Simulation summary

HSE06 + SOC gives the interface of Cd₀.₆₈₇₅Mg₀.₃₁₂₅S with Hg₀.₅Zn₀.₀₆₂₅Cd₀.₄₃₇₅S, strained to Hg₀.₀₆₂₅Mg₀.₉₃₇₅S (001) a conduction band step from Cd₀.₆₈₇₅Mg₀.₃₁₂₅S to Hg₀.₅Zn₀.₀₆₂₅Cd₀.₄₃₇₅S of -0.962 eV, a valence band step from Hg₀.₅Zn₀.₀₆₂₅Cd₀.₄₃₇₅S to Cd₀.₆₈₇₅Mg₀.₃₁₂₅S of -0.586 eV, a computed band gap E_g of Cd₀.₆₈₇₅Mg₀.₃₁₂₅S of 2.69 eV and a computed band gap E_g of Hg₀.₅Zn₀.₀₆₂₅Cd₀.₄₃₇₅S of 1.14 eV. r2SCAN+rVV10 with HSE06 band edges gives Fd-3m LaMg2(100) on Ibam SiS2(010) (remark: this method failed a lab check: a barrier's change between two metals on one substrate) an n-type Schottky barrier height of 0.700 eV and a p-type Schottky barrier height of 3.18 eV. r2SCAN+rVV10 gives Ti₂AlN(0001) on NbGa₃(001) a work of separation of 4.62 J m-2, a minimum atom–atom distance between film and substrate of 2.63 Å and a contact potential difference Φ(Ti₂AlN) − Φ(NbGa₃) of 0.225 eV. r2SCAN+rVV10 gives P4/nmm WO3(001) on Fm-3m Na2O(110) a work of separation of 0.433 J m-2, a minimum atom–atom distance between film and substrate of 2.23 Å and an interfacial dipole of 2.00 eV.